Calculated properties

According to r2SCAN meta-GGA, Ti2RhPd (space group P4/mmm) has an electric field gradient Vzz at Ti of 0.12 ×10²¹ V/m², an asymmetry parameter of the electric field gradient at Ti of 0.85, a magnitude of the Ti quadrupole coupling constant of 0.712 MHz, a Ti NQR frequency ν_NQR (highest line) of 0.141 MHz, an electric field gradient Vzz at Rh of 3.16 ×10²¹ V/m² and an asymmetry parameter of the electric field gradient at Rh of 0.00. According to r2SCAN meta-GGA, PbB4S7 (space group Pmn2_1) has an electric field gradient Vzz at Pb of -9.28 ×10²¹ V/m² and an asymmetry parameter of the electric field gradient at Pb of 0.42. At the r2SCAN+U level, Cr3B7O13Br (space group F-43c) shows an electric field gradient Vzz at Cr of -3.94 ×10²¹ V/m², an asymmetry parameter of the electric field gradient at Cr of 0.00, a magnitude of the Cr quadrupole coupling constant of 14.3 MHz, a Cr NQR frequency ν_NQR (highest line) of 7.14 MHz, an electric field gradient Vzz at Br of -0.034 ×10²¹ V/m² and an asymmetry parameter of the electric field gradient at Br of 0.00. At the r2SCAN meta-GGA level, InZrS2 (space group P-3m1) shows an electric field gradient Vzz at In of 9.39 ×10²¹ V/m², an asymmetry parameter of the electric field gradient at In of 0.00, a magnitude of the In quadrupole coupling constant of 175 MHz, an In NQR frequency ν_NQR (highest line) of 29.2 MHz, an electric field gradient Vzz at Zr of -2.00 ×10²¹ V/m² and an asymmetry parameter of the electric field gradient at Zr of 0.00. According to r2SCAN meta-GGA, Ba2Co3N2 (space group Cmce) has an electric field gradient Vzz at Ba of -17.2 ×10²¹ V/m², an asymmetry parameter of the electric field gradient at Ba of 0.46, a magnitude of the Ba quadrupole coupling constant of 98.3 MHz, a Ba NQR frequency ν_NQR (highest line) of 50.8 MHz, an electric field gradient Vzz at N of -2.34 ×10²¹ V/m² and an asymmetry parameter of the electric field gradient at N of 0.60. At the r2SCAN+rVV10 level, ordered SnTe0.8S0.2 (space group I4/mmm) shows an electric field gradient Vzz at S of 2.06 ×10²¹ V/m², an asymmetry parameter of the electric field gradient at S of 0.00, a magnitude of the S quadrupole coupling constant of 3.45 MHz and a S NQR frequency ν_NQR (highest line) of 1.72 MHz. At the r2SCAN+rVV10 level, Ba3CaBi6Se13 (space group P2_1/m) shows an electric field gradient Vzz at Ca of 0.87 ×10²¹ V/m², an asymmetry parameter of the electric field gradient at Ca of 0.36, a magnitude of the Ca quadrupole coupling constant of 0.857 MHz and a Ca NQR frequency ν_NQR (highest line) of 0.181 MHz. At the r2SCAN+rVV10 level, Sr2InPbP (space group P2_1/m) shows an electric field gradient Vzz at In of 22.1 ×10²¹ V/m², an asymmetry parameter of the electric field gradient at In of 0.29, a magnitude of the In quadrupole coupling constant of 413 MHz, an In NQR frequency ν_NQR (highest line) of 68.4 MHz, an electric field gradient Vzz at Pb of -20.5 ×10²¹ V/m² and an asymmetry parameter of the electric field gradient at Pb of 0.04. At the r2SCAN meta-GGA level, Ag2Sb3S6 (space group C2/m) shows an electric field gradient Vzz at Ag of 2.02 ×10²¹ V/m² and an asymmetry parameter of the electric field gradient at Ag of 0.22. At the r2SCAN meta-GGA level, MgIr3Ga2 (space group P4/mmm) shows an electric field gradient Vzz at Mg of 0.50 ×10²¹ V/m², an asymmetry parameter of the electric field gradient at Mg of 0.00, a magnitude of the Mg quadrupole coupling constant of 2.40 MHz, a Mg NQR frequency ν_NQR (highest line) of 0.721 MHz, an electric field gradient Vzz at Ga of -0.55 ×10²¹ V/m² and an asymmetry parameter of the electric field gradient at Ga of 0.00. At the r2SCAN meta-GGA level, Ni2TiGe (space group P6_3/mmc) shows an electric field gradient Vzz at Ni of -1.32 ×10²¹ V/m², an asymmetry parameter of the electric field gradient at Ni of 0.00, a magnitude of the Ni quadrupole coupling constant of 5.16 MHz, a Ni NQR frequency ν_NQR (highest line) of 2.58 MHz, an electric field gradient Vzz at Ti of -2.88 ×10²¹ V/m² and an asymmetry parameter of the electric field gradient at Ti of 0.00. At the r2SCAN meta-GGA level, Sc3Co (space group P2_12_12_1) shows an electric field gradient Vzz at Co of 5.95 ×10²¹ V/m², an asymmetry parameter of the electric field gradient at Co of 0.53, a magnitude of the Co quadrupole coupling constant of 60.4 MHz and a Co NQR frequency ν_NQR (highest line) of 12.6 MHz.